Computed values

ZrWC (P3m1) / GGA-PBEsol / bulk modulus B: 231 GPa
InGaSe₂ (indium gallium selenide) (P3̄m1) / PBE+D3(BJ) / bulk modulus B: 28 GPa
HfW2TiO8 (Cmmm) / GGA-PBEsol / bulk modulus B: 263 GPa
Sr2HfTiO6 (Fm-3m) / PBE+U / bulk modulus B: 162 GPa
SnSi₃Ge₄ (P4̄3m) / GFN1-xTB (tight binding) / bulk modulus B: 75 GPa
LiAg3Cl4 (C2/m) / PET-OMat-S+D3(BJ) (machine-learned potential) / bulk modulus B: 44 GPa
PdAuSn8 (C222) / GGA-PBEsol / bulk modulus B: 65 GPa
GeTiO4 (Pmmm) / MACE-MPA-0 (machine-learned potential) / bulk modulus B: 189 GPa
YScAl₃N₅ (yttrium scandium aluminum nitride) (Cm) / PET-OMat-S (machine-learned potential) / bulk modulus B: 183 GPa
NaLiTa₂O₆ (sodium lithium tantalum oxide) (R3) / GGA-PBEsol / bulk modulus B: 121 GPa
Th₂AsPTe₂ (P4̄m2) / SevenNet-l3i5 (machine-learned potential) / bulk modulus B: 72 GPa
intermetallic YNbPd (I4mm) / GGA-PBEsol / bulk modulus B: 90 GPa
intermetallic Pd₂PtAu₂Ag (Amm2) / PET-OMat-S (machine-learned potential) / bulk modulus B: 151 GPa
HgPBr (Cm) / PBE+D3(BJ) / bulk modulus B: 28 GPa
NaBiO₃ (sodium bismuth oxide) (R3̄c) / GGA-PBEsol / bulk modulus B: 104 GPa
YSc₃InN₅ (yttrium scandium indium nitride) (Imm2) / PET-OMAD-S (machine-learned potential) / bulk modulus B: 185 GPa
NaLiCu₂Se₂ (sodium lithium copper selenide) (P4mm) / GGA-PBEsol / bulk modulus B: 38 GPa
Al₆AsP₂Sb₃ (Cm) / GGA-PBE / bulk modulus B: 60 GPa
ScInN2 (Pmmn) / PET-MAD-S 1.6 (machine-learned potential) / bulk modulus B: 192 GPa
WMo₂CrN₄ (tungsten molybdenum chromium nitride) (P3̄m1) / DFT-LDA / bulk modulus B: 406 GPa
AlGaSb₂ (aluminum gallium antimonide) (P4̄m2) / r²SCAN / bulk modulus B: 55 GPa
Cd₅SSe₄ (R3m) / GGA-PBE / bulk modulus B: 47 GPa
CdSnAsP (Cc) / GGA-PBEsol / bulk modulus B: 59 GPa
Ge₃Si₁₁ (Imm2) / PET-OMat-S (machine-learned potential) / bulk modulus B: 81 GPa